1. SnGa₃InTa₁₂C₈ (P3m1): r2SCAN meta-GGA mean surface energy of the equilibrium shape 1.17 J/m², share of the equilibrium shape on its main form of face 60 %, flatness of the equilibrium shape 2.79, elongation of the equilibrium shape 1, sphericity of the equilibrium shape 0.73, formation energy of a 5 nm particle -0.414 eV per atom
2. Fe₅As₂Te₂ (C2/m): r2SCAN meta-GGA mean surface energy of the equilibrium shape 0.44 J/m², share of the equilibrium shape on its main form of face 49 %, flatness of the equilibrium shape 1.49, elongation of the equilibrium shape 1.91, sphericity of the equilibrium shape 0.79, formation energy of a 5 nm particle 0.028 eV per atom
3. 4H-GaAs (P63mc): r²SCAN+rVV10 mean surface energy of the equilibrium shape 0.87 J/m², flatness of the equilibrium shape 1; vs experimental value: GaAs (F-43m): surface energy 0.73 J/m² (single crystal, (110) face, indentation bend fracture)
4. potassium arsenide (K₅As₄) (P2₁/c): r²SCAN+rVV10 mean surface energy of the equilibrium shape 0.24 J/m², share of the equilibrium shape on its main form of face 23 %, flatness of the equilibrium shape 1.3, elongation of the equilibrium shape 1.16, sphericity of the equilibrium shape 0.90, formation energy of a 5 nm particle -0.406 eV per atom
5. rock-salt SrO (Fm3̄m): r2SCAN meta-GGA mean surface energy of the equilibrium shape 0.62 J/m², share of the equilibrium shape on its main form of face 100 %, flatness of the equilibrium shape 1, elongation of the equilibrium shape 1, sphericity of the equilibrium shape 0.81, formation energy of a 5 nm particle -2.876 eV per atom
6. KSc3S4 (R-3m): r²SCAN+rVV10 mean surface energy of the equilibrium shape 0.63 J/m², flatness of the equilibrium shape 1.11, elongation of the equilibrium shape 1, sphericity of the equilibrium shape 0.83, formation energy of a 5 nm particle -1.988 eV per atom
7. CuAs2O4 (P42/mbc): r2SCAN meta-GGA mean surface energy of the equilibrium shape 0.20 J/m², share of the equilibrium shape on its main form of face 72 %, flatness of the equilibrium shape 1, elongation of the equilibrium shape 3.86, sphericity of the equilibrium shape 0.73, formation energy of a 5 nm particle -1.099 eV per atom
8. scandium palladium silicide (Sc₄Pd₃Si) (Im3̄m): r2SCAN meta-GGA mean surface energy of the equilibrium shape 1.31 J/m², flatness of the equilibrium shape 1, elongation of the equilibrium shape 1, sphericity of the equilibrium shape 0.95, formation energy of a 5 nm particle -0.667 eV per atom
9. calcium scandium indium sulfide (CaSc₄In₂S₈) (C2/m): r²SCAN+rVV10 mean surface energy of the equilibrium shape 0.39 J/m², share of the equilibrium shape on its main form of face 55 %, flatness of the equilibrium shape 2.72, elongation of the equilibrium shape 1.12, sphericity of the equilibrium shape 0.74, formation energy of a 5 nm particle -1.793 eV per atom
10. LaNi₄ intermetallic (R3̄m): r2SCAN meta-GGA mean surface energy of the equilibrium shape 0.95 J/m², share of the equilibrium shape on its main form of face 59 %, flatness of the equilibrium shape 2.89, elongation of the equilibrium shape 1, formation energy of a 5 nm particle -0.081 eV per atom
11. strontium calcium fluoride (SrCa₂F₆) (P6̄): r²SCAN+rVV10 mean surface energy of the equilibrium shape 0.89 J/m², share of the equilibrium shape on its main form of face 34 %, flatness of the equilibrium shape 1.05, elongation of the equilibrium shape 1, sphericity of the equilibrium shape 0.96, formation energy of a 5 nm particle -4.166 eV per atom
12. SnAl₂Si₂O₈ (P3̄): r2SCAN meta-GGA mean surface energy of the equilibrium shape 0.50 J/m², share of the equilibrium shape on its main form of face 57 %, flatness of the equilibrium shape 3.13, elongation of the equilibrium shape 1, formation energy of a 5 nm particle -2.754 eV per atom